Crystal	Space group	System	Theory	Remark	Result
BaSrTiS4	P21/m	Bi_Sr center, substituted fraction x = 1/4	DFT-PBEsol	-	net spin moment of the cell 0.998 μB; largest spin moment on one atom 0.327 μB
CaInGe	P63/mmc	neutral Ca_In center, 36-atom host supercell, chemical potentials taken from the elemental phases	DFT (LDA)	doubtful: it includes the strain energy of another functional's geometry	formation energy 0.21 eV
Cu2In2Sb	C2/m	(100) surface, 8.6 Å film	DFT (LDA)	-	density of states within about 0.2 eV of the Fermi level 0.500 states/eV per atom
Ti2Si	P63/mmc	(10-10) facet, 15.2 Å thick film	HISS	-	work function 4.05 eV
scheelite LuNbO4	I41/a	(001) surface, 8.1 Å film	HISS	-	ionization energy 9.14 eV
HfTi2Ge2	P4/mbm	-	DFT-r2SCAN	-	density of states within about 0.2 eV of the Fermi level 0.708 states/eV per atom
Ba2LaRuO6	R-3	neutral Co_i center, 30-atom host supercell	DFT-PBEsol	not the ground state	net spin moment of the cell 8 μB; largest spin moment on one atom 1.513 μB
SnPbGe6Se6Te2	Pm	-	DFT-HSE06	doubtful: it includes the strain energy of another functional's geometry	energy of mixing from SnGe3Se3Te and PbGe3Se3Te in the R3m structure -1.273 meV/atom